Formula  Case  Method  Remark  Thermodynamically stable charge state for all Fermi levels in the In0.5Ga0.5As gap [e]
As dangling bond (backed by one Al, one Ga and one In) with S in place of the As near the interface of Al2O3 on As-terminated In0.5Ga0.5As(001)  0.8 Å deep in In0.5Ga0.5As, measured from interface 2, its As-terminated (001) bottom face adjoining Al2O3  HISS  one site in one model; shallow levels aren't counted  0.00